First-principles data

When a C atom (in C3H7AlO; bonded to H, O and 2 C) of the adsorbed product of the step O-H* + O-AlMe(OiPr)* → (O)2Al(OiPr)* + CH4 (earlier: AlMe2(OiPr) monomer binds at O-H and loses Me as CH4) on a-SiO2 functionalized with OH at 4.1 groups/nm² (surface coverage 0.69 nm⁻²) is calculated with r2SCAN+rVV10 (remark: one small patch, and a learned potential made the glass; the surface is metastable, as it has a lower form; the product may have lower forms), the C–H bond length is 1.10 Å, the C–O bond length is 1.43 Å, the r(C-C) is 1.52 Å and the height above the topmost non-hydrogen atom of the adsorbate-free surface is 2.6 Å.